Task: estimate the r2SCAN-L result for Sn2C13Si (space group P3m1).
Answer: density of states within about 0.4 eV of the Fermi level 0.140 states/eV per atom